First-principles data

Q: What does BLYP give for the V_Si⁰ defect (site 2 of 2) in tetragonal Ge3 Si2 Sn1 [P-4m2, tetragonal] (24 atoms/cell)?
A: The calculated E_gap (HOMO-LUMO) is 0.000 eV.

Q: What does r2SCAN+D3(BJ)-ATM give for Bi substituting for Te (next to 2 Ac, 3 Na and 1 Sb) in Na2AcSbTe4 [P2/m] (1 in 16)?
A: The calculated E_gap (HOMO-LUMO) is 0.000 eV.

Task: estimate the HSE06+D3(BJ) result for Sb substituting for Sn in HfSnS2Se2 [P-3m1] (1 in 4).
Answer: calculated E_gap (HOMO-LUMO) 0.000 eV

Q: What does sX-LDA give for the Zr_Ta defect (site 2 of 2) in hexagonal O11 Sr1 Ta4 [P6_322, hexagonal] (1/8 substitution)?
A: The calculated E_gap (HOMO-LUMO) is 2.280 eV, the net spin magnetic moment per cell is 1 Bohr magnetons and the maximum spin magnetic moment on a single atom is 0.517 Bohr magnetons.